Calculated properties

With r²SCAN+rVV10, we obtain for polar orthorhombic (Pca21) HfO₂ with Ba on 3.12% of the cation sites and compensating vacancies on 1.56% of the O sites (fully relaxed, one Hf₃₁BaO₆₃ SQS, uniform shift-across (SA) switching path through Pbcm, O passing through the cation planes) an average volume per cation in the transition-state structure of 32.73 Å^3 and a theoretical Eg (at the transition state) of 4.12 eV. Calculations on w-AlN:Y with Y at 8.33% of cation sites, filling adjacent (0001) cation layers successively (Al₄₄Y₄N₄₈ periodic cell, no epitaxial constraint, relaxed lattice) with r²SCAN+rVV10 yield a crystal volume per cation-sublattice site of 21.83 Å^3, an axial ratio c/a of 1.599 and an internal parameter u averaged over the cell of 0.3821. Calculations on polar orthorhombic (Pca21) Hf₀.₅Zr₀.₅O₂ with Ga on 12.5% of the cation sites and compensating vacancies on 3.12% of the O sites ((001) epitaxial film, 0% biaxial strain, alloy modeled by one Hf₁₄Zr₁₄Ga₄O₆₂ SQS) with r²SCAN+rVV10 yield a crystal volume per cation-sublattice site of 33.32 Å^3, an average polar anion displacement relative to the fluorite structure of 0.195 Å and a half the trace of the in-plane stress tensor (tensile positive) of -0.1 GPa. Calculations on polar orthorhombic (Pca21) ZrO2 with Mg on 3.12% of the cation sites and compensating vacancies on 1.56% of the O sites (stress-free, one quasi-random Zr31MgO63 cell, uniform polarization reversal through the tetragonal structure) with r²SCAN+rVV10 yield an average volume per cation in the transition-state structure of 33.87 Å^3 and a theoretical Eg (at the transition state) of 4.31 eV. With r²SCAN+rVV10, we obtain for polar orthorhombic (Pca21) Hf0.5Zr0.5O2 with Cr on 6.25% of the cation sites and compensating vacancies on 1.56% of the O sites (stress-free, one quasi-random Hf15Zr15Cr2O63 cell) a crystal volume per cation-sublattice site of 33.28 Å^3, an average polar anion displacement relative to the fluorite structure of 0.263 Å and a total magnetic moment of the cell (spin only, ferromagnetic initialization) of 6 Bohr magnetons. Calculations on wurtzite Al0.75Sc0.25N with Ga on 16.7% of the cation sites ((0001) film at +2% biaxial strain, one quasi-random Al28Sc12Ga8N48 cell) with r²SCAN+rVV10 yield a crystal volume per cation-sublattice site of 23.22 Å^3, an axial ratio c/a of 1.503, an internal parameter u averaged over the cell of 0.3979 and a half the trace of the in-plane stress tensor (tensile positive) of 6.4 GPa. With r²SCAN+rVV10, we obtain for Ti-doped antipolar orthorhombic Pbca ZrO₂ with 37.5% of the cation sites occupied by Ti (zero external stress, random alloy modelled by one Zr₂₀Ti₁₂O₆₄ SQS) a crystal volume per cation-sublattice site of 31.41 Å^3. With r²SCAN+rVV10, we obtain for polar orthorhombic (Pca21) Hf0.5Zr0.5O2 with Sc on 6.25% of the cation sites and compensating vacancies on 1.56% of the O sites ((001) film at -1% biaxial strain, one quasi-random Hf15Zr15Sc2O63 cell, uniform polarization reversal with the polar and spacer layers swapping roles) an average volume per cation in the transition-state structure of 33.04 Å^3 and a theoretical Eg (at the transition state) of 4.29 eV.